Calculated properties

When a free-standing ZrO2 slab (parent phase: monoclinic P21/c, orientation: (-111), cation layers: 6) (Zr-site La doping in the second metal layer, 2 La and 1 vacant O site per 44 Å² of film, uncapped) is calculated with r²SCAN+rVV10 (remark: not checked against measurements; includes a move of the O vacancy to the surface), the shortest La–V_O distance is 4.70 Å and the mean change in the vectors of bonds distant from the dopant sites is 0.05 Å.